Calculated properties

| formula | symmetry | system | functional | remark | result | experimental value |
|---|---|---|---|---|---|---|
| BaScCu2Si2 | P-3m1, #164 | - | MACE-MPA-0 (machine-learned potential) | - | formation energy -0.51 eV per atom | - |
| Cs4AuHCl2 | P2/m, #10 | +1% uniaxial deformation along [010] | DD-RSH-CAM | - | calculated smallest direct gap 4.949 eV | - |
| CuBiS2 | Pnma | at 1.5 GPa | HISS | - | calculated smallest direct gap 1.809 eV | CuBiS2 (Pnma) at ambient pressure: band gap = 1.65 eV (approximate value) |
| BaAlGaSe4 | Ama2, #40 | +3% strain along [001], no Poisson relaxation | r2SCAN | - | mean distance to the nearest neighbour 2.558 Å; shortest distance from Ga to its first shell of neighbours 2.421 Å; longest distance from Ga to its first shell of neighbours 2.458 Å | - |
| Mo2CGe | R3m, #160 | in the V2CGe lattice | PBEsol | - | density of states within about 0.2 eV of the Fermi level 0.522 states/eV per atom; mean Fermi velocity 5.098 10⁵ m/s; Drude plasma energy (mean over directions) 6.110 eV; Drude plasma energy (in the basal plane) 6.351 eV; Drude plasma energy (along c) 5.597 eV; resistivity times mean free path, ρλ (mean over directions) 7.946 10⁻¹⁶ Ω m² | - |
| ScZr3O | Pm-3m | - | PET-OMAD-S (machine-learned potential) | without LO-TO splitting | highest zone-center phonon frequency 458 cm⁻¹ | - |
| MgHfNi2 | Fm-3m, #225 | - | optB88-vdW | - | volume 14.8 Å³ per atom | - |
| AgB | P-3m1, #164 | - | TM | - | density of states within about 0.2 eV of the Fermi level 0.342 states/eV per atom; mean Fermi velocity 8.054 10⁵ m/s | - |